Calculated properties

optB88-vdW//rev-vdW-DF2 predicts that the surface reaction MoI* + H* = Mo* + HI* on the (321) facet of Mo (remark: the same calculation in rev-vdW-DF2 missed its lab check; no saddle, and the path may rise further; the top lies below the separated reactants or products) has an energy of the highest point on the proposed path relative to the reactants adsorbed separately of 2.10 eV.